* Al₃GaAs₄ in P4̄3m, #215, interstitial Al, under the most favorable growth conditions for the defect: r2SCAN with HSE06 band edges (remark: further charges may be stable) energy of defect formation with the Fermi level at the gap centre 2.52 eV
* hexagonal yttrium sesquioxide in P3̄m1, #164, substitutional Ho impurity at the Y site, under the most favorable growth conditions for the defect: r2SCAN with HSE06 band edges (remark: further charges may be stable) energy of defect formation with the Fermi level at the gap centre 0.22 eV
* calcium magnesium silicide in Pnma, #62, interstitial Ca, under the most favorable growth conditions for the defect: r2SCAN with HSE06 band edges (remark: further charges may be stable) energy of defect formation with the Fermi level at the gap centre 3.10 eV
* H-type lanthanum pyrosilicate, substitutional As impurity at the Si site, 2i site at (0.16, 0.81, 0.09), under the growth conditions most favorable for the defect: r2SCAN with HSE06 band edges energy of defect formation with the Fermi level at the gap centre 0.79 eV
* HfAg₂F₆ in P6̄2m, #189, substitutional Nb impurity at the Hf site, under the most favorable growth conditions for the defect: r2SCAN with HSE06 band edges (remark: further charges may be stable) energy of defect formation with the Fermi level at the gap centre 1.25 eV
* Cr₂GaRbO₈ in C2/m, #12, Cr-on-Ga antisite, chemical potentials set by the host's decomposition products: r2SCAN with HSE06 band edges (remark: further charges may be stable) energy of defect formation with the Fermi level at the gap centre 0.03 eV
* WLa₆O₁₂ in R3̄, #148, substitutional Co impurity at the W site, under the most favorable growth conditions for the defect: r2SCAN with HSE06 band edges energy of defect formation with the Fermi level at the gap centre 1.89 eV
* YOF in Pnma, F vacancy, in the growth that favours it most: r2SCAN with HSE06 band edges (remark: further charges may be stable) energy of defect formation with the Fermi level at the gap centre -0.36 eV
* lanthanum orthovanadate in P2₁/c, #14, substitutional Cl impurity at the O site, 4e site, x = 0.34, y = 0.61, z = 0.02, in the growth limit that most favours the defect: r2SCAN with HSE06 band edges (remark: further charges may be stable) energy of defect formation with the Fermi level at the gap centre 0.79 eV
* NASICON-type RbSn₂P₃O₁₂, interstitial Rb, under the most favorable growth conditions for the defect: r2SCAN with HSE06 band edges energy of defect formation with the Fermi level at the gap centre 1.66 eV
* hexagonal antiperovskite Ba₃SbN, substitutional Tm impurity at the Ba site, under the most favorable growth conditions for the defect: r2SCAN+rVV10 with HSE06 band edges (remark: further charges may be stable) energy of defect formation with the Fermi level at the gap centre 1.43 eV
* Ba₃ScCO₃F₇ in Cmcm, #63, substitutional Mg impurity at the Sc site, under the most favorable growth conditions for the defect: r2SCAN with HSE06 band edges energy of defect formation with the Fermi level at the gap centre -0.52 eV
* monoclinic hafnium(IV) oxide in P2₁/c, #14, substitutional As impurity at the Hf site, under the most favorable growth conditions for the defect: r2SCAN with HSE06 band edges energy of defect formation with the Fermi level at the gap centre 0.84 eV
* Zr₃La₄O₁₂ in P1, #1, substitutional Nb impurity at the Zr site, at (0.72, 0.41, 0.88) on Wyckoff site 1a, growth optimized to form this defect: r2SCAN with HSE06 band edges energy of defect formation with the Fermi level at the gap centre -0.74 eV
* MgBaAsF in P4/nmm, #129, substitutional Al impurity at the Mg site, under the most favorable growth conditions for the defect: r2SCAN with HSE06 band edges (remark: further charges may be stable) energy of defect formation with the Fermi level at the gap centre -0.36 eV
* strontium gallate in P2₁, #4, substitutional Cl impurity at the O site, at (0.34, 0.49, 0.35) on Wyckoff site 2a, growth optimized to form this defect: r2SCAN with HSE06 band edges energy of defect formation with the Fermi level at the gap centre 0.67 eV
* GaZn₂AgSe₄ in I4̄2m, #121, substitutional Mn impurity at the Zn site, under the most favorable growth conditions for the defect: r2SCAN with HSE06 band edges (remark: further charges may be stable) energy of defect formation with the Fermi level at the gap centre -0.01 eV
* bismuth tetratitanate in C2/c, #15, Ti-on-Bi antisite, under the most favorable growth conditions for the defect: r2SCAN with HSE06 band edges (remark: further charges may be stable) energy of defect formation with the Fermi level at the gap centre 1.27 eV
* SnGeO₄ in I4₁md, #109, substitutional Al impurity at the Sn site, under the most favorable growth conditions for the defect: r2SCAN with HSE06 band edges (remark: further charges may be stable) energy of defect formation with the Fermi level at the gap centre 1.09 eV